[r²SCAN] Sr2ZnPAs (Cmc21): mean electron mass = 0.18 m_e